{"compound": "Au7Al3", "space_group": "P63mc", "method": "r2SCAN meta-GGA", "lightness in the CIE L*a*b* color space": 84, "a* (CIELAB colour)": 1, "b* value": 0.00, "C*_ab": 1}
{"compound": "YZr2Ag", "space_group": "P4mm", "method": "r2SCAN meta-GGA", "lightness in the CIE L*a*b* color space": 81, "a* (CIELAB colour)": 2, "b* value": 6, "C*_ab": 6}
{"compound": "Ca7Sn3O2", "space_group": "Cmmm", "method": "r2SCAN meta-GGA", "lightness in the CIE L*a*b* color space": 69, "a* (CIELAB colour)": 1, "b* value": 2, "C*_ab": 2}
{"compound": "ordered ScSb0.75As0.25", "space_group": "Cmmm", "method": "r2SCAN meta-GGA", "lightness in the CIE L*a*b* color space": 71, "a* (CIELAB colour)": 3, "b* value": -4, "C*_ab": 5}
{"compound": "BaIr2GaGe", "space_group": "I4mm", "method": "r2SCAN meta-GGA", "lightness in the CIE L*a*b* color space": 71, "a* (CIELAB colour)": 3, "b* value": 2, "C*_ab": 3}
{"compound": "Mg2Pd3P2", "space_group": "C2/m", "method": "r2SCAN meta-GGA", "lightness in the CIE L*a*b* color space": 74, "a* (CIELAB colour)": -1, "b* value": 7, "C*_ab": 7}
{"compound": "HfPd4Pt4", "space_group": "I4/mmm", "method": "r2SCAN meta-GGA", "lightness in the CIE L*a*b* color space": 81, "a* (CIELAB colour)": 1, "b* value": 3, "C*_ab": 4}
{"compound": "BaSrAg3", "space_group": "Cmcm", "method": "r2SCAN meta-GGA", "lightness in the CIE L*a*b* color space": 81, "a* (CIELAB colour)": 0.00, "b* value": 3, "C*_ab": 3}
{"compound": "Ta6RhSn", "space_group": "Pm-3", "method": "r2SCAN meta-GGA", "lightness in the CIE L*a*b* color space": 85, "a* (CIELAB colour)": 2, "b* value": 6, "C*_ab": 7}
{"compound": "BiSn2S4", "space_group": "R-3m", "method": "r²SCAN+rVV10", "lightness in the CIE L*a*b* color space": 73, "a* (CIELAB colour)": -4, "b* value": 0.00, "C*_ab": 4}
{"compound": "CaIrIn5", "space_group": "P4/mmm", "method": "r2SCAN meta-GGA", "lightness in the CIE L*a*b* color space": 83, "a* (CIELAB colour)": -1, "b* value": 1, "C*_ab": 1}
{"compound": "omega-Nb", "space_group": "P6/mmm", "method": "r2SCAN meta-GGA", "lightness in the CIE L*a*b* color space": 85, "a* (CIELAB colour)": 1, "b* value": 4, "C*_ab": 4}
{"compound": "ZnGa2AlAs4", "space_group": "I-42m", "method": "r2SCAN meta-GGA", "lightness in the CIE L*a*b* color space": 53, "a* (CIELAB colour)": -3, "b* value": -15, "C*_ab": 15}
{"compound": "ErCu2In", "space_group": "Fm-3m", "method": "r2SCAN meta-GGA", "lightness in the CIE L*a*b* color space": 77, "a* (CIELAB colour)": -6, "b* value": 8, "C*_ab": 10}
{"compound": "YRe4Si2", "space_group": "P4_2/mnm", "method": "r2SCAN meta-GGA", "lightness in the CIE L*a*b* color space": 75, "a* (CIELAB colour)": 0.00, "b* value": -5, "C*_ab": 5}
{"compound": "HfAgAuZn", "space_group": "F-43m", "method": "r2SCAN meta-GGA", "lightness in the CIE L*a*b* color space": 72, "a* (CIELAB colour)": 7, "b* value": 4, "C*_ab": 8}
{"compound": "AgSn", "space_group": "Cmcm", "method": "r2SCAN meta-GGA", "lightness in the CIE L*a*b* color space": 89, "a* (CIELAB colour)": 0.00, "b* value": 1, "C*_ab": 1}
{"compound": "Sc2CoGa", "space_group": "Fm-3m", "method": "r2SCAN meta-GGA", "lightness in the CIE L*a*b* color space": 76, "a* (CIELAB colour)": 0.00, "b* value": 1, "C*_ab": 1}
{"compound": "Mg3Zn4", "space_group": "P6_3/m", "method": "r2SCAN meta-GGA", "lightness in the CIE L*a*b* color space": 94, "a* (CIELAB colour)": 0.00, "b* value": 0.00, "C*_ab": 0.00}
{"compound": "Ti2Ni9Pd", "space_group": "P4/mmm", "method": "r2SCAN meta-GGA", "lightness in the CIE L*a*b* color space": 84, "a* (CIELAB colour)": 1, "b* value": -3, "C*_ab": 3}
{"compound": "YAuIn2", "space_group": "P4/mmm", "method": "r2SCAN meta-GGA", "lightness in the CIE L*a*b* color space": 87, "a* (CIELAB colour)": 0.00, "b* value": 3, "C*_ab": 3}
{"compound": "MgZr5Sb3", "space_group": "P6_3/mcm", "method": "r2SCAN meta-GGA", "lightness in the CIE L*a*b* color space": 76, "a* (CIELAB colour)": 4, "b* value": 7, "C*_ab": 8}
{"compound": "La6Ir2Pt", "space_group": "P-31m", "method": "r2SCAN meta-GGA", "lightness in the CIE L*a*b* color space": 75, "a* (CIELAB colour)": 6, "b* value": 18, "C*_ab": 19}
{"compound": "Sr2Pt6BSb", "space_group": "R-3m", "method": "r2SCAN meta-GGA", "lightness in the CIE L*a*b* color space": 81, "a* (CIELAB colour)": -2, "b* value": 7, "C*_ab": 8}
{"compound": "Y2Rh3PtIn2", "space_group": "P3m1", "method": "r2SCAN meta-GGA", "lightness in the CIE L*a*b* color space": 80, "a* (CIELAB colour)": 0.00, "b* value": 5, "C*_ab": 5}
{"compound": "Ag6ZnGa5", "space_group": "C2/m", "method": "r2SCAN meta-GGA", "lightness in the CIE L*a*b* color space": 92, "a* (CIELAB colour)": 0.00, "b* value": 1, "C*_ab": 1}
{"compound": "Li2Mg3Ir2Al", "space_group": "P-4m2", "method": "r2SCAN meta-GGA", "lightness in the CIE L*a*b* color space": 83, "a* (CIELAB colour)": 2, "b* value": 3, "C*_ab": 4}
{"compound": "Ti2InC MAX phase", "method": "r2SCAN meta-GGA", "lightness in the CIE L*a*b* color space": 77, "a* (CIELAB colour)": -1, "b* value": 5, "C*_ab": 5}
{"compound": "Y2ScCu3", "space_group": "P4/mmm", "method": "r2SCAN meta-GGA", "lightness in the CIE L*a*b* color space": 70, "a* (CIELAB colour)": 2, "b* value": 9, "C*_ab": 9}
{"compound": "HfWMn2", "space_group": "P4/mmm", "method": "r2SCAN meta-GGA", "lightness in the CIE L*a*b* color space": 81, "a* (CIELAB colour)": 0.00, "b* value": -2, "C*_ab": 2}
{"compound": "Ca2IrCu2", "space_group": "C2/c", "method": "r2SCAN meta-GGA", "lightness in the CIE L*a*b* color space": 78, "a* (CIELAB colour)": -3, "b* value": 2, "C*_ab": 4}
{"compound": "CaSc6Se8", "space_group": "Fm-3m", "method": "r2SCAN meta-GGA", "lightness in the CIE L*a*b* color space": 45, "a* (CIELAB colour)": -6, "b* value": -26, "C*_ab": 27}